First-principles data

compound & symmetry & case & method & remark & result \\
\hline
SnZnPb2Te4 & R-3m, #166 & - & MACE-MPA-0 (machine-learned potential) & without LO-TO splitting & highest zone-center phonon frequency 134 cm⁻¹ \\
Ba4Sr6PdPt & C2/m & - & r²SCAN & - & mean distance from Pd to its 6 nearest neighbours 3.046 Å; mean distance from Pt to its 6 nearest neighbours 3.002 Å \\
Zn5MgS6 & P3m1, #156 & - & GGA-PBEsol & - & lowest optical phonon at the zone centre (negative if imaginary) 37.27 cm⁻¹; mean electronic relative permittivity 5.725; long-wavelength refractive index (mean over directions) 2.393; birefringence (extraordinary less ordinary index) -0.015 \\
MoNb7Ta4 & I4/mmm, #139 & - & SevenNet-0 (machine-learned potential) & - & transverse speed of sound in a polycrystal 1.032 km/s; elastic Debye temperature 133.8 K \\
MgSiN2 (magnesium silicon nitride) & Cm, #8 & - & GGA-PBEsol & - & lowest optical phonon at the zone centre (negative if imaginary) 165.8 cm⁻¹; mean electronic relative permittivity 4.635; long-wavelength refractive index (mean over directions) 2.153 \\
InGa3PBi3 & Pmm2, #25 & cell parameters taken from InGa3PSb3 & HSE & without LO-TO splitting & highest zone-center phonon frequency 316 cm⁻¹ \\
NiPt2Mo & P4/mmm, #123 & - & HSE12s & doubtful & lowest optical phonon at the zone centre (negative if imaginary) 104.1 cm⁻¹ \\
Pd2PtTi & P4/mmm, #123 & - & GGA-PBEsol & - & resistivity at 300 K 10.3 μΩ cm \\
CdBe4S2Se3 & Imm2 & - & GGA-PBEsol & without LO-TO splitting & highest zone-center phonon frequency 597 cm⁻¹ \\
Zn4Cu4As3P & I4mm & - & vdW-DF3-opt2 & - & formation energy 0.00 eV per atom \\
ordered Ba0.5Sr0.5Te & P4/mmm, #123 & 2 GPa & PET-OMAD-S (machine-learned potential) & - & mean lattice thermal conductivity at 300 K 7.423 W/(m K); lattice thermal conductivity across the c axis at 300 K 7.866 W/(m K); lattice thermal conductivity along the c axis at 300 K 6.537 W/(m K); mean lattice thermal conductivity at 300 K with a single isotope of each element 7.550 W/(m K) \\
HgAg2Li3At6 & P31m, #157 & - & HSE & - & density of states within about 0.4 eV of the Fermi level 0.222 states/eV per atom \\